Cu₂Ni₃SbO₈ [R3̄m] by DFT-PBEsol -> net magnetization 0.2 μB per atom
CuTaTe₃ [Amm2] by DFT-PBE (remark: doubtful: it includes the strain energy of another functional's geometry) -> E_form 0.1 eV atom⁻¹
Sb₂Se₂Te, 2D sheet, in-plane strain: +1.5%, biaxial by SevenNet-0 (machine-learned potential) -> minimum optical phonon frequency ω_min at the Γ point (imaginary modes negative) 34.33 cm^-1
In₄NPAs₂ [R3m] by DFT-r2SCAN -> E_form -0.2 eV atom⁻¹